r2SCAN gives a Zn atom (bonded to 4 O; 3.98 Å from the defect) at an O vacancy holding one H (charge +1; as H on metal; the missing O was bonded to 2 In and 2 Zn; nearest metals Zn at 1.8 Å, In at 2.0 Å, In at 2.5 Å, Zn at 2.7 Å and In at 3.5 Å) in amorphous In-Ga-Zn oxide (In:Ga:Zn = 2:1:3) (remark: such values missed their lab check; a learned potential made the glass) a ⁶⁷Zn C_Q of 25.8 MHz and a η$_Q$ of 0.66. HSE06+D3(BJ) predicts that an O vacancy near the interface of amorphous Al$_2$O$_3$ on one-layer MoS$_2$ (interface 1, depth 1.5 Å into a-Al$_2$O$_3$, 3 aluminum neighbors) (remark: one site in one model; includes a wider rearrangement of the stack; not converged with the cell's size; a charge may be bound only by the small cell; a lower structure may be missing; this method missed its lab check) has an effective electron correlation energy, U_eff, of the defect in charge state +1 of -1.25 eV. LAK on r2SCAN geometries predicts that a Zn atom (neighbours O at 1.88 and 1.95 Å; H at 1.75 Å; nearest metal Ga at 2.83 Å; 1.74 Å from the defect) at an O vacancy holding one H (charge 0; as H on metal; the missing O was bonded to 2 In, 1 Ga and 1 Zn; nearest metals Zn at 1.7 Å, Ga at 1.9 Å, In at 2.3 Å, In at 2.6 Å and In at 3.9 Å) in InGaZnO$_4$ in a low-density amorphous state at 5.24 g/cm³ (remark: not checked against measurements; a learned potential made the glass; the isotropic part lacks core polarization; this form is never the stable one in HSE06) has a ⁶⁷Zn Fermi contact coupling constant of 100 MHz, a principal value of A(⁶⁷Zn) with the smallest magnitude of 90.0 MHz, a ⁶⁷Zn hyperfine coupling A$_{yy}$ (intermediate-magnitude principal value) of 91.0 MHz and a largest-magnitude principal component of the zinc-67 hyperfine interaction of 119 MHz. PBEsol gives Bi diffusion along the coincident-site Rh(111)/SiO$_2$(0001) heterointerface (O-terminated α-quartz SiO$_2$) (13:4 coincidence cell, rotation angle 13.9°, SiO$_2$ strained by -1.5% and -1.5%) (remark: the same calculation in r2SCAN missed its lab check; an idealized interface; metastable, as the host can rebuild around the defect; the defect probably lies lower away from the interface; may depend on the cell's width) a change in diffusion activation energy from bulk to boundary (direction of lowest activation energy) of -0.67 eV and a segregation-corrected activation energy difference, Q$_{gb}$ + E$_{seg}$ − Q$_{bulk}$ (easiest direction) of -2.55 eV. RPBE on r2SCAN geometries predicts that Mo replacing Pt at the coherent twin interface with (111) twin plane in Pt (Fm$\bar{3}$m) (remark: not checked against measurements; the reference site may not be converged) has an E$_{seg}$ at the site nearest the fault plane, negative for binding of -0.055 eV. r2SCAN on r2SCAN+rVV10 geometries gives a C atom (in a molecule with no bond to the surface; bonded to 2 H, N and C; one of 2 alike) of intact adsorbed SiMe3(NEt2) on Ru(0001) fully covered with fcc-site H (at a coverage of 0.99/nm²) (remark: at best metastable, as a reacted form is lower) a ground-state Bader charge of C of 0.40 e, a Bader atomic charge q(C) in the core-hole final state, hole charge counted of -0.73 e, a number of electrons gained by the adsorbate on core-hole formation from Bader analysis, which overestimates the charge transfer of 0.26 and a range of initial-state C 1s core-level shifts among like atoms (max − min) of 0.06 eV. CCSD(T)//ωB97X-D3(BJ) predicts that gaseous TeCl(OtBu) (name: (tert-butoxo)chlorotellurium) (remark: not checked against measurements) has a vertical ionisation energy (VIE) of 8.23 eV, an adiabatic IP of 8.10 eV, a vertical electron affinity of 0.30 eV, an adiabatic electron affinity of 1.89 eV and a vertical photodetachment energy of the anion of 3.26 eV. HSE06 predicts that a substitutional W impurity at the Al site in 2H-AlN (charge 0, spin 3/2, about Cs symmetry, nucleus: N with 3 Al at 1.86 to 1.88 Å and 1 W at 2.18 Å, 2.18 Å from the atom with the most spin) (remark: the ground state is unsure) has a ¹⁴N principal hyperfine coupling constant (smallest in magnitude) of 7.01 MHz, a principal component of A(¹⁴N) with the second-largest magnitude of 7.29 MHz, a ¹⁴N hyperfine A-tensor eigenvalue with the largest absolute value of 8.75 MHz and a core polarisation term of the ¹⁴N isotropic HFCC of -1.45 MHz. harmonic transition-state theory on optB88-vdW//rev-vdW-DF2 gives the surface step HCOOH* + Cl* → HCOO* + HCl* on an Rh(211) slab carrying 5.6 preadsorbed Cl atoms per nm² (surface cell area 1.07 nm²) (remark: the same calculation in rev-vdW-DF2 missed its lab check on clean surfaces' barriers; the saddle has no imaginary mode on a rigid slab) a log10 of the forward reaction rate per site in s⁻¹ at unit coverages and 200 °C of 7.8, a log10 of the forward reaction rate per site in s⁻¹ at unit coverages and 300 °C of 8.5, a log10 of the forward reaction rate per site in s⁻¹ at unit coverages and 400 °C of 9.0 and a log10 of the backward rate constant in site⁻¹ s⁻¹ at 300 °C and unit coverages of 11.4. RPBE//r2SCAN+rVV10 predicts that the reaction Co(HCOO)2* → Co(HCOO)2(g) at the added Co atom (originally bonded to 3 Co) on Co(0001) with an adatom (1.31 nm² cell) (remark: not checked against measurements; a state may be metastable; its electronic state is in doubt) has an etch product desorption energy of 1.64 eV. r2SCAN+rVV10 predicts that Sn_3 on clean GaAs(110) (without surface reaction) (remark: this method missed its lab check; the flat form isn't level) has a total energy difference, heaped or upright configuration minus flat-lying configuration of 0.95 eV. r2SCAN predicts that an O atom (bonded to 3 Ga; 3.56 Å from the defect) at interstitial H (charge -1; as H on metal; nearest metals Ga at 1.7 Å, Ga at 1.8 Å, Ga at 2.7 Å, Ga at 3.2 Å and Ga at 3.2 Å) in indium gallium oxide (amorphous, 1 In per 5 Ga) (remark: not checked against measurements; a learned potential made the glass; usually not the lowest form at this charge; without the cell's charged background, about 0.2 eV higher per unit of positive charge; with the core hole its sign may differ) has an O 1s binding energy shift in the initial-state approximation, relative to the O mean in the pristine film of -0.04 eV and an initial-state ΔBE(O 1s) vs. the same atom without the defect of 0.03 eV. r2SCAN+rVV10 predicts that polar orthorhombic (Pca21) ZrO$_2$ with Ba on 6.25% of the cation sites and compensating vacancies on 3.12% of the O sites ((001) film, -2% biaxial strain, Zr$_{30}$Ba$_2$O$_{62}$ SQS cell, homogeneous polarization switching via Pbcm with O crossing the cation planes) has a saddle-point volume per cation site of 33.56 Å^3 and a calculated energy band gap (at the transition state) of 3.83 eV. ωB97M-V/SMD//B3LYP-D4 gives HF$_2$⁻-induced Si–Si cleavage of Si(SiH$_3$)F$_2$-SiH$_3$ in water (cluster model for Si) (without additional explicit water molecules, etchant 1 mol L⁻¹, associative route) (remark: this method missed its lab check; with so few waters the separated reactants lie too high, so the etchant seems too reactive) a ΔE$_{el}$(separated reactants → reactant complex) of -17.9 kJ mol⁻¹, an electronic energy of INT (adduct) relative to infinitely separated reactants of -63.1 kJ mol⁻¹, a TS2 electronic energy relative to the reactant asymptote, Si-Si cleavage with H transfer of 0.1 kJ mol⁻¹ and an electronic energy of the post-reactive complex measured from the reactants at infinite separation of -207.2 kJ mol⁻¹. PBEsol on r2SCAN+rVV10 geometries gives a short-circuited Rh(001)/PbTiO$_3$(001)/Rh(001) capacitor with a tetragonal P4mm film (16 cation planes thick, ending in TiO2 below and PbO above, fcc Rh strained to fit the film, abrupt single-domain model, at the top electrode) (remark: the same calculation in r2SCAN+rVV10 missed its lab check; carriers spilled into the film in r2SCAN+rVV10, so barriers and fields reflect a pinned band edge, not the interface; includes any change in the interface's bonding) a Δφ$_{Bn}$ on switching P from pointing toward the electrode to pointing away from it of 0.03 eV. r2SCAN on HSE06 geometries predicts that the Sn-Cu pair (Sn$_{\mathrm{Si}}$–Cu$_{\mathrm{i}}$) in alpha-quartz SiO$_2$ (P3$_2$21) (charge +2, spin 1/2, about C1 symmetry, nucleus: Cu with 4 O at 1.87 to 2.22 Å, part of the defect and with the most spin) has a site spin magnetisation (Voronoi-cell integration) of 0.700 electrons. r2SCAN with half a core hole gives an O atom (neighbours Ga at 1.87 Å (which has 4 O), Ga at 2.04 Å (6 O), In at 2.08 Å (5 O)) in amorphous In-Ga-Zn oxide (In:Ga:Zn = 1:4:1) (defect-free, quenched sample 2, 1 eV broadening, energy scale calibrated to ZnO's measured peak) (remark: such values missed their lab check; a learned potential made the glass) an O K-edge onset energy (σ = 0.25 Mb) of 531.97 eV, an intensity-weighted mean energy of the O K-edge absorption (528–548 eV) of 538.79 eV, a X-ray absorption peak energy E$_p$ (O K edge, 1st of 3 peaks) of 535.4 eV, an E$_{peak}$ (O K-edge XAS, 2nd of 3 peaks) of 539.3 eV and an energy position of peak 3 of 3 in the O K-edge absorption spectrum of 543.7 eV. RPBE gives Zn substituting for Cu at the coincidence interface of Al-terminated θ-CuAl2(001) with TiN(001) (one solute atom per 0.72 nm², matched at 1:4 surface cells, rotated by 0°, TiN strained by 0.3% and 0.3%) (remark: the same calculation in r2SCAN missed its lab check; an idealized interface, with no sites tried inside the TiN) a solute-induced change in the work of separation per solute atom in the Rice-Wang model, solute on the CuAl$_2$ side after fracture (negative = embrittling) of -0.21 eV. r2SCAN gives the Si-Si pair (Si$_{\mathrm{Hf}}$–Si$_{\mathrm{Hf}}$) in zircon-type HfSiO$_4$ (charge -2, atom: Si with 3 O at 1.70 to 1.77 Å and 1 Si at 2.36 Å, part of the defect) a ground-state Bader charge of Si of 1.83 e and a defect-induced change in the Bader charge on silicon of -1.36 e. harmonic transition-state theory on optB88-vdW//rev-vdW-DF2 gives the reaction Al(acac)(CH3)2* → Al(CH3)2* + acac* on Al/Cu-terminated η2-CuAl(001) (axes b < c < a) (acac: acetylacetonate) (remark: the same calculation in rev-vdW-DF2 missed its lab check on barriers; only an estimate, as no saddle converged) a log10 of the forward rate constant in s⁻¹ at 200 °C of -0.8, a log10 of the forward rate constant in s⁻¹ at 300 °C of 1.9, a log10 of the forward rate constant in s⁻¹ at 400 °C of 3.8, a log10 of the backward rate constant in site⁻¹ s⁻¹ at 300 °C and unit coverages of 8.6 and a log10 γ at 300 °C, γ = reaction probability per gas-surface collision of 0.0. rev-vdW-DF2 predicts that N$_2$H$_4$ adsorbed on the Ir(111) surface with 1.9 preadsorbed EtCp ligands per nm² (surface cell area 1.61 nm²) has a shortest N–Ir bond length between adsorbate and surface of 2.14 angstrom, a r$_{max}$(N–H), adsorbate-internal bonds of 1.04 angstrom and an internal N-N bond length of the adsorbate of 1.45 angstrom. RPBE//rev-vdW-DF2 predicts that Hdmap adsorbed on Al-terminated NiAl(100) (Hdmap: 1-dimethylamino-2-propanol) (remark: the same calculation in rev-vdW-DF2 missed its lab check) has an adsorption energy (negative values indicate binding) of -0.33 eV and a ΔE$_f$ [CH$_4$(g)/H$_2$O(g)/NH$_3$(g)/H$_2$(g) reference] of 5.30 eV. HSE06 ΔSCF on r2SCAN+rVV10 geometries predicts that a surface Zr atom (bonded to 6 O, and to F of the adsorbate; 1.5 Å below the adsorbate-free surface's top heavy atom; one of 2 alike) beside intact adsorbed SiF4 on hydroxylated monoclinic ZrO2(-111), with 4.5 bridging OH per nm² (coverage 0.75 per nm²) (remark: its lab check passed, but had no case like this; its calibration, in a metal, may not carry over; a bond of the surface opens; less sure for a transition metal in a compound) has a Zr 3d5/2 core ionization energy (relative to the vacuum level of the surface with no adsorbate, calibrated using one experimental peak) of 186.34 eV. LAK + defect scattering theory predicts that C at a vacancy of Au near Au on Al's site in AuAl$_2$ (Fm$\bar{3}$m) (remark: not checked against measurements; less reliable, as a host atom has left its site; spin-orbit coupling would change it) has a dρ_0/dc (c → 0) of 16.3 μΩ cm per at.%. r2SCAN predicts that Se substituted for the threefold-coordinated N of a dangling bond backed by three Ga, near the HfO$_2$/GaN(0001) interface (1.2 Å inside GaN from interface 2, HfO$_2$/GaN on the (000$\bar{1}$) N face) (remark: one site in one model; not checked against measurements) has a passivation reaction energy (negative if exothermic) exchanging atoms with trigonal Se and N2 molecules (Fermi level at mid-gap of GaN) of 0.17 eV. rev-vdW-DF2 gives SiHI2 adsorbed on Si-terminated tetragonal WSi2(112) precovered with 14.5 F per nm² (1.24 nm² cell) (remark: this method missed its lab check on clean surfaces; the surface itself rearranges; the layer rearranges into a higher form than its reference, and a lower one may exist; the layer has a lower arrangement that the search missed; may include a further rebuilding of the surface) an E$_{form}$ (ref. HI(g), SiH$_4$(g), H$_2$(g)) of -1.98 eV. binary-encounter-Bethe (BEB) theory on G0W0 levels//ωB97X-D3(BJ) predicts that gaseous Sn(O)H (name: hydridooxotin) (remark: this method missed its lab check) has a maximum total electron-impact ionization cross section of 6.30 Å². r2SCAN + T-matrix and Boltzmann transport predicts that a substitutional Cu impurity at the Zn site in zincite (ZnO) (within the relaxation time approximation at 300 K, 1 × 10^20 defects per cm^3, each with charge +1 and 2 unpaired electrons, no scattering by free carriers) (remark: this method missed its lab check on dopants that give free carriers; the defect's scattering is probably a little low; leaves out scattering by the defect's spin or reorientation; the change in the bonds probably reaches beyond the atoms calculated; sensitive to a small gap between the defect's levels) has a phonon frequency f_50 at 50% of the accumulated κ$_{ph}$ of 2.2 THz and a phonon mean free path at 50% cumulative thermal conductivity of 97 nm. detailed balance with unit sticking on RPBE//rev-vdW-DF2 predicts that CH3CHO adsorbed on Al/Ru-terminated RuAl(110) (remark: the same calculation in rev-vdW-DF2 missed its lab check on binding energies) has a log10(k$_{des}$/s⁻¹) at 200 °C of 12.2, a log10(k$_{des}$/s⁻¹) at 300 °C of 13.1 and a log10(k$_{des}$/s⁻¹) at 400 °C of 13.8. HSE06 gives the Ga-vacancy pair (Ga$_{\mathrm{Al}}$–V$_{\mathrm{O}}$) in sapphire (Al$_2$O$_3$) (spin state with total moment 0 μB for defect charge +2 and 1 μB for defect charge +1, metastable form of the defect at charge +1) (remark: one charge is never the lowest (negative U); such energies were too low in their lab check) an E$_{em}$ for electron capture at q = +2 (vertical, if radiative) of 3.11 eV, a vertical photoionisation energy for electron release from charge state +1 of 6.15 eV, a vertical luminescence energy for valence-band hole capture, initial defect charge +1 of 1.97 eV and a vertical photoionization energy for hole emission from charge state +2 of 5.00 eV. LAK on r2SCAN geometries gives a Zn atom (bonded to 4 O; 3.80 Å from the defect) at an O vacancy (charge +2; the missing O was bonded to 1 Ga and 2 Zn; nearest metals Zn at 1.9 Å, Ga at 2.4 Å, Zn at 2.4 Å, Ga at 2.7 Å and Zn at 2.8 Å) in gallium zinc oxide (amorphous, 1 Ga per 1 Zn) (remark: such values missed their lab check; a learned potential made the glass) a ⁶⁷Zn C_Q of 23.6 MHz. r2SCAN-D4/SMD//B3LYP-D4 gives acid hydrolysis of the Ge–Se bond in the GeSe cluster model GeH$_2$(OH)-SeGeH$_3$ by aqueous H$_3$O⁺ (microsolvated by 3 extra waters, 1 mol/L etchant, associative route) (remark: this method missed its lab check; the vibrations don't confirm a saddle; probably too high, as the hydronium must stay beside the bond) a free energy of the second transition state (formation of the Ge–O bond) relative to the isolated reactants at 25 °C of 100.0 kJ mol⁻¹.